Simulation summary

formula  space group  method  result
GaAl2P2N  Imm2  r2SCAN  calculated bandgap 1.20 eV
HfGeO4  I-4m2  LDA  total (electronic + ionic) dielectric constant 11.4